DFT results

crystal & symmetry & case & theory & result \\
\hline
monoclinic Hg$_{2}$O(NO$_{3}$) & P2$_{1}$/c, monoclinic & (102) face & r²SCAN+rVV10 & E$_{vac}$ − E$_{CBM}$ (semilocal DFT) 4.95 eV; depth of the valence band maximum below the vacuum level in semilocal DFT 6.80 eV \\
Hf5N4 & R-3m & interstitial O & DFT (r2SCAN) & binding energy of an extra oxygen atom to the host lattice 5.30 eV; ΔV$_{rel}$(O_i) -0.4 Å^3; Δμ$_{tot}$ of the cell upon incorporation of a single O atom 0.00 Bohr magnetons \\
trigonal zinc titanium nitride & P3m1, trigonal & - & DFT (r2SCAN) & total magnetic moment per atom 0.00 μB per atom \\
Zr2Tc & Cmcm & - & DFT (r2SCAN) & bulk modulus B 130 GPa \\